Calculated properties

Compound	Symmetry	Theory	Speed of sound (shear waves, polycrystal) [km/s]	ΘD (elastic) [K]
Cd2Zn3Hg3S6Se2	P1	MACE-MPA-0 (machine-learned potential)	1.774	203.0
CsRbNa2SeS	Imm2	MACE-MPA-0 (machine-learned potential)	1.834	192.3